Calculated properties

The initial uptake of MoCl5 after the inhibitor pyridine (100 Pa; a full layer wherever it stays) on clean Mo(110) vs. SiOCH modelled as methylated a-SiO$_2$ with 2.8 Si-CH$_3$/nm² and 1.4 OH/nm² (precursor at 10 Pa) was studied in transition-state theory on rev-vdW-DF2//r2SCAN+rVV10 (no better than guessing on published processes) (remark: this method missed its lab check on sticking probabilities; first steps on ideal surfaces, not a film's selectivity; one patch of a glass that a learned potential made; the slab may have a lower form; this approach missed its lab check on selectivity; uptake on Mo(110) may be too high), where its log10 of the uptake rate on Mo(110) over that on SiOCH (250 °C) equals 4.2.